{"formula": "initially bare Ag(100), after adsorbing 0.8 Br per nm²", "case": "1.33 nm² cell", "xc": "r2SCAN+rVV10", "remark": "from a provisional projection", "bond-averaged Br-Ag ICOHP for added Br atoms with Ag coordination number 4 [eV]": -0.65, "mean bromine–silver bond order (ICOBI) for added bromine bound to 4 Ag": 0.11}